DFT results

reaction Ru(CO)4* → Ru(CO)3* + CO* on Ru/Si-terminated CsCl-type RuSi(110) precovered with 16.5 Ru per nm², in-plane cell area 0.97 nm² | rev-vdW-DF2 (remark: this method missed its lab check on clean surfaces' barriers; the program warned about an electronic state; an adsorbed state may be short-lived; it may split as it lands) | intrinsic activation energy of the surface step, from the adsorbed reactant: 0.02 eV
surface reaction cyclo[C(CH2CH3)(SiI2)CHCHCHCH]* → (EtCp)* + SiI2* over Ni/Si-terminated NiSi(010), axis setting b < a < c | RPBE//rev-vdW-DF2 (remark: a lower path, on which other bonds change too, may exist; may include a sideways shift of the top layer, which this method favours; only an estimate, as no saddle converged) | intrinsic activation energy of the surface step, from the adsorbed reactant: 1.07 eV
HCHO* dissociation to HCO* + H* on (CH3)3CN/Mo(110) with 2.9 (CH3)3CN species/nm², in-plane cell area 1.75 nm² | r2SCAN+rVV10//rev-vdW-DF2 (remark: the same calculation in rev-vdW-DF2 missed its lab check on clean surfaces' barriers) | intrinsic activation energy of the surface step, from the adsorbed reactant: 0.37 eV | E_a of the reverse step, with the products adsorbed apart as the reference: 0.78 eV
transfer of one chlorine atom from ScCl3* to the surface, leaving ScCl2*, on Al3Sc(111) (Al/Sc-terminated, 3.4 preadsorbed CH3CH(CH2)CH3/nm²), in-plane cell area 1.16 nm² | rev-vdW-DF2 (remark: this method missed its lab check on clean surfaces' barriers; the layer rearranges into a higher form than its reference, and a lower one may exist; the saddle has no imaginary mode on a rigid slab) | intrinsic activation energy of the surface step, from the adsorbed reactant: 0.49 eV
reaction Co(tmeda)Cl2* → Co(CH3N(CH2)CH2CH2N(CH3)CH3)Cl2* + H* on Co/Si-terminated CoSi(100) precovered with 3.8 I per nm², 1.56 nm² cell, tmeda: tetramethylethylenediamine | rev-vdW-DF2 (remark: this method missed its lab check on clean surfaces' barriers; the search may have missed a lower arrangement of the layer) | intrinsic activation energy of the surface step, from the adsorbed reactant: 1.34 eV
SiH3Cl* → SiH2Cl* + H* on Cl-precovered, Si-terminated tetragonal MoSi2(112) (8.1 Cl/nm²), in-plane cell area 1.24 nm² | RPBE//rev-vdW-DF2 (remark: the surface itself rearranges; the layer has a lower arrangement that the search missed; the layer rearranges into a higher form than its reference, and a lower one may exist; may include a further rebuilding of the surface; the reactant is unbound in this method, so this means little) | intrinsic activation energy of the surface step, from the adsorbed reactant: 2.35 eV
reaction Ni(CH2CHCH2)* → Ni* + CH2CHCH2* on Si-terminated NiSi2(111) precovered with 15.6 Ni per nm², in-plane cell area 1.15 nm² | r2SCAN+rVV10//rev-vdW-DF2 (remark: the same calculation in rev-vdW-DF2 missed its lab check on clean surfaces' barriers; the saddle has no imaginary mode on a rigid slab; DFT didn't follow the whole path) | intrinsic activation energy of the surface step, from the adsorbed reactant: 1.18 eV | E_a of the reverse step, with the products adsorbed apart as the reference: 0.59 eV
Hf(NH3)F2* dissociation to Hf(NH2)F2* + H* on the HfN(100) surface exposing both Hf and N | rev-vdW-DF2 (remark: this method missed its lab check; the barrier may be too low, as DFT didn't follow the whole path) | intrinsic activation energy of the surface step, from the adsorbed reactant: 0.58 eV
HN(CH3)2* → N(CH3)2* + H* on Al/Cu-terminated η2-CuAl(001) (axes b < c < a) | rev-vdW-DF2 (remark: this method missed its lab check) | intrinsic activation energy of the surface step, from the adsorbed reactant: 0.98 eV | E_TS relative to the gas-phase reactant: -0.42 eV
cleavage of Al(C2H5)I* into Al(C2H5)* and I* on the Al/Cu-terminated (101) surface of θ-phase CuAl2 | rev-vdW-DF2 (remark: this method missed its lab check) | intrinsic activation energy of the surface step, from the adsorbed reactant: 0.24 eV
reaction Zr(Cp)* → Zr* + (Cp)* on Al-terminated D023-ZrAl3(110) | RPBE//rev-vdW-DF2 | intrinsic activation energy of the surface step, from the adsorbed reactant: 2.55 eV
reaction Ir(Me-amd)(CO)2* → Ir(Me-amd)(CO)* + CO* on Ir(111) precovered with 11.2 Al per nm², 1.61 nm² cell, Me-amd: N,N'-dimethylacetamidinate | optB88-vdW//rev-vdW-DF2 (remark: the same calculation in rev-vdW-DF2 missed its lab check on clean surfaces' barriers; the surface itself rearranges; an adsorbed state may be short-lived; the barrier may be far too high, as the path may not begin at the reactant's lowest pose; the search may have missed a lower arrangement of the layer) | intrinsic activation energy of the surface step, from the adsorbed reactant: 1.65 eV